DFT results

Q: What does DFT-r2SCAN give for a (100)-oriented surface of CaCu$_2$Ga$_8$ [No. 139]?
A: The surface energy is 0.87 J/m2.